Simulation summary

At the DFT (r2SCAN) level, the (110) surface plane of Nb-Ru compound Nb3Ru (Cmcm, #63) (10.4 Å slab) shows a specific surface energy of 3.0 J m⁻².

At the WC level, the Rh-In compound Rh8In (I4/mmm, #139) shows a DOS within ~0.2 eV of EF of 1.638 states/eV per atom.